| Formula | Space group | System | Method | Remark | Result |
|---|---|---|---|---|---|
| Zr$_3$Ti$_4$N$_7$ | No. 166 | - | MACE-MPA-0 (machine-learned potential) | - | arithmetic mean of the Voigt and Reuss shear moduli 137.0 GPa; Hill-averaged Young's modulus 348.9 GPa; c$_{11}$ 431.0 GPa; c$_{12}$ 157.1 GPa; c$_{13}$ 180.4 GPa; c$_{33}$ 413.3 GPa |
| ordered InSn$_{0.5}$Ge$_{0.5}$Te$_2$ | No. 10 | neutral Ge on the In site ($\mathrm{Ge_{In}}$) (site 2 of 2), 32-atom cell, μ$_i$ = μ$_i$(pure element) | BLYP | doubtful: it includes the strain energy of another functional's geometry | ΔE$_f$ 0.29 eV |
| wurtzite InN | No. 186 | Mn dopant on an In site ($\mathrm{Mn_{In}}$), Mn doping level: 12.5% | DFT-HSE06 | - | cell spin magnetic moment 4 Bohr magnetons |
| LaIrZn | No. 74 | - | DFT-HSE06 | - | computed energy gap 0.00 eV |
| (100) Ta$_4$Rh$_5$ surface | No. 139 | t$_{film}$ = 16.8 Å | r²SCAN+SOC | - | D(E) averaged from about 0.2 eV below to about 0.2 eV above E$_F$ 0.763 states/eV per atom |
| RbLiZnSe2 | I-4m2 | neutral Zn vacancy, 25-atom cell, from the pure elements | PET-OMat-S (machine-learned potential) | - | ΔE$_f$ 2.99 eV |
| HfMoO$_4$ | No. 65 | - | DFT-r2SCAN | - | computed energy gap 0.00 eV |
| (110) AgCu$_2$ surface | No. 139 | t$_{film}$ = 9.6 Å | DFT-HSE06 | - | computed energy gap 0.00 eV |
| LiRuO$_3$ | No. 12 | - | DFT-PBEsol | - | formation energy from the elements -1.32 eV/atom |
| (110) YSc$_2$Al surface | No. 99 | t$_{film}$ = 11.7 Å | DFT-HSE06 | - | computed energy gap 0.00 eV |
| Fe$_3$Pt$_2$Ni$_3$ | No. 99 | neutral H interstitial ($\mathrm{H_{i}}$), 32-atom cell, μ$_i$ = μ$_i$(pure element) | DFT-PBEsol | - | ΔE$_f$ -0.19 eV |
| CdSnGe$_2$O$_6$ | No. 15 | - | DFT (LDA) | - | computed energy gap 1.28 eV |